compound	space group	theory	remark	calculated bandgap [eV]
Cu3PSe3S	Pmn21, #31	DD-RSH-CAM with spin-orbit coupling	-	1.53
holmium dititanate	Fd-3m, #227	DFT-HSE06	4f levels left out	4.54
Li2LuSiN3	C2/m, #12	DFT-HSE06	-	3.80
CsBaTi5NbSb8	Fmm2, #42	r²SCAN+rVV10	-	0.00
Cs2GaTaSe3S2	C2, #5	DD-r²SCANH with spin-orbit coupling	-	1.81
Ruddlesden–Popper Ba3Sn2O7	-	DFT-HSE06	-	3.61
Hf2TiC2	C2/m, #12	DFT-r2SCAN	-	0.00
Heusler Ru2TaAl	Fm-3m, #225	DFT-HSE06	-	0.44
CaCdHf2O6	Pmc21, #26	DFT-HSE06	-	4.84
Tl2CuVSe4	C2/c, #15	r²SCAN+rVV10	-	0.90
Cs3PbCl7	P4/mbm, #127	DFT-HSE06	-	2.04
GaC5NH5I3	P-1, #2	DFT-HSE06	-	3.87